{"compound": "B2NP", "space_group": "I-42d", "method": "PBEsol on HSE06 bands + SOC", "remark": "doubtful", "electron mobility along the c axis at 300 K [cm²/Vs]": 137.7, "hole mobility μ_h at 300 K (averaged over directions) [cm²/Vs]": 106.4, "hole mobility μ_h along [001] at 300 K [cm²/Vs]": 103.1}
{"compound": "TiSiC2", "space_group": "P-4m2", "method": "PBEsol on HSE06 bands + SOC", "electron mobility along the c axis at 300 K [cm²/Vs]": 1302, "hole mobility μ_h at 300 K (averaged over directions) [cm²/Vs]": 174.9, "μ_h in the basal plane at 300 K [cm²/Vs]": 107.9, "hole mobility μ_h along [001] at 300 K [cm²/Vs]": 308.9, "mean μ_p within the strained plane at T = 300 K [cm²/Vs]": 208.4, "hole mobility μ_h normal to the plane of strain at 300 K [cm²/Vs]": 107.9}
{"compound": "cristobalite-type boron phosphate", "space_group": "I-4", "system": "at 4 GPa", "method": "PBEsol on HSE06 bands + SOC", "remark": "doubtful", "electron mobility along the c axis at 300 K [cm²/Vs]": 217.8}
{"compound": "BaAlSiH", "space_group": "P3m1", "method": "PBEsol on HSE06 bands + SOC", "electron mobility along the c axis at 300 K [cm²/Vs]": 45.48, "hole mobility μ_h at 300 K (averaged over directions) [cm²/Vs]": 105.3, "μ_h in the basal plane at 300 K [cm²/Vs]": 123.3, "hole mobility μ_h along [001] at 300 K [cm²/Vs]": 69.19}